formula & case & theory & remark & result \\
\hline
O_C at the Mo(110)/4H-SiC(0001) interface & 1.22×10¹⁴ per cm² & r2SCAN & an idealized interface; this method failed its lab check on Si and Ge & energy relative to the main interface site (in place of C, in the interior of 4H-SiC) 3.65 eV; energy relative to the main interface site (in place of C, in the sixth atomic layer of 4H-SiC) 3.07 eV; energy relative to the main interface site (in place of C, in the fourth atomic layer of 4H-SiC) 1.93 eV; energy relative to the main interface site (in place of C, in the second atomic layer of 4H-SiC) 0.00 eV \\
zinc telluride (001) contacted by gadolinium monosilicide & - & r2SCAN & - & interface energy -0.40 J/m² \\
cubic silver oxide (110)/NaCl-type sodium iodide (100) & - & r²SCAN+rVV10 & - & work of separation 0.75 J/m²; shortest distance across 2.21 Å; interface dipole -0.42 eV \\
indium phosphide (001) contacted by dimolybdenum boride & - & r²SCAN with HSE06 band edges & this method failed its lab check & electron barrier 0.34 eV; hole barrier 0.99 eV \\